the gas-phase reaction CFCl3 → CFCl2 + Cl; PBE0-D3(BJ); length of the C-Cl bond to the dissociating ligand before dissociation: 1.760 angstrom; total Wiberg-Mayer bond order to the leaving ligand: 1.00; relaxed force constant of the bond that breaks: 282 N/m; atoms-in-molecules (AIM) charge on the leaving ligand in the reactant: -0.13 e; electronic dissociation energy to frozen fragments: 330 kJ mol⁻¹